{"formula": "VSe2", "sg": "R3m", "xc": "r2SCAN+D3(BJ)", "magnetic moment [μ_B/atom]": 0.35}
{"formula": "HfFeZn2Ag2", "sg": "P-4m2", "case": "2/2 superlattice", "xc": "HSE06", "magnetic moment [μ_B/atom]": 0.35}
{"formula": "Nb2Fe", "sg": "I4/mmm", "xc": "PBEsol", "magnetic moment [μ_B/atom]": 0.24}
{"formula": "MnCu4ZnInGa", "sg": "P4/mmm", "case": "1 + 1 superlattice", "xc": "WC", "magnetic moment [μ_B/atom]": 0.42}
{"formula": "FeCoGaGe", "sg": "P4/mmm", "case": "2/2 superlattice", "xc": "BEEF-vdW", "magnetic moment [μ_B/atom]": 0.11}
{"formula": "Cu3FeSe4", "sg": "P-43m", "xc": "HISS", "magnetic moment [μ_B/atom]": 0.38}
{"formula": "Mn2Al4GaGe", "sg": "P-6m2", "case": "1/1 superlattice", "xc": "PBEsol+SOC", "magnetic moment [μ_B/atom]": 0.12}
{"formula": "Mn2NiPdAl4", "sg": "Pmmm", "case": "1/1 superlattice", "xc": "WC", "magnetic moment [μ_B/atom]": 0.52}